Computed values

[DFT-LDA] monoclinic Li2TeO3 (lithium tellurite) (space group Cc), +0.5% biaxial strain parallel to (100): longest O bond length in the first coordination shell = 2.234 Å, strain along the (100) plane normal = -0.404 %